Calculated properties

Task: estimate the r2SCAN result for chalcopyrite CuGaS<sub>2</sub>.
Answer: temperature derivative of the conduction band minimum energy at 300 K without thermal expansion -0.19 meV/K, ZPR_c at fixed lattice constants -42 meV and fixed-lattice ΔE<sub>CBM</sub>(300 K) -77 meV

Q: What does r2SCAN give for LaBS<sub>3</sub> [P2<sub>1</sub>/m, No. 11] (300 K)?
A: The cutoff frequency for 50% of the phonon heat transport in 100 nm grains is 54 1/cm and the cutoff frequency for 90% of the phonon heat transport in 100 nm grains is 212 1/cm.